Calculated properties

With ωB97M-V/C-PCM//B3LYP-D4, we obtain for F⁻ attack on a Si(OH)2F-OSi(OH)3 cluster representing SiO2 with Si–O bond rupture in aqueous medium (etchant at 1 mol/L, no additional explicit waters, associative path) (remark: this method missed its lab check; with so few waters the barrier may be far off) a ΔG‡(25 °C, largest rise from reactants or any earlier minimum) of 67.4 kJ mol⁻¹ and a log10(k_Eyring/s⁻¹) per bond at 25 °C with 1 mol/L etchant of 1.0. Calculations on Si–O bond cleavage in Si(OH)3-OAl(OH)2(H2O) (aluminum silicate cluster model) by H3PO4 in aqueous solution (3 added explicit waters, c(etchant) = 1 mol/L, along the associative path) with ωB97M-V/C-PCM//B3LYP-D4 (remark: this method missed its lab check; the metal has fewer neighbors than in many solids, so may react far more easily than its film; the metal may hold too few waters; forms with a further bridge, which can be much lower, were left out) yield a ΔG‡(25 °C, largest rise from reactants or any earlier minimum) of 48.8 kJ mol⁻¹ and a log10(k_Eyring/s⁻¹) per bond at 25 °C with 1 mol/L etchant of 4.3. With LC-ωPBE-D3(BJ)/SMD//B3LYP-D4, we obtain for the aqueous cleavage of the Si-Si bond of Si(OH)3-Si(SiH3)(GeH3)2 (a cluster model of SiGe) by HF2⁻ (3 further explicit waters, etchant at 1 mol/L, associative path) (remark: this method missed its lab check) a ΔG‡(25 °C, largest rise from reactants or any earlier minimum) of 59.3 kJ mol⁻¹ and a log10(k_Eyring/s⁻¹) per bond at 25 °C with 1 mol/L etchant of 2.4. With r2SCAN-D4/SMD//B3LYP-D4, we obtain for the cleavage of the Si–O bond by H3PO4 in water for the Si(OH)2F-OSiH3 cluster model of SiO2 (+1 explicit H2O, [etchant] = 1 M, associative route) (remark: this method missed its lab check) a ΔG‡(25 °C, largest rise from reactants or any earlier minimum) of 50.1 kJ mol⁻¹ and a log10(k_Eyring/s⁻¹) per bond at 25 °C with 1 mol/L etchant of 4.0.